First-principles data

- amorphous InGaZnO₄, O atom (bonded to 3 In and 1 Ga; 2.86 Å from the defect) at interstitial H (charge +1; as a hydroxyl; nearest metals In at 2.6 Å, In at 2.6 Å, In at 2.8 Å, Ga at 3.3 Å and In at 3.3 Å): HSE06 on r²SCAN geometries (remark: such values missed their lab check; a learned potential made the glass) C_Q (e²qQ/h) of ¹⁷O 5.07 MHz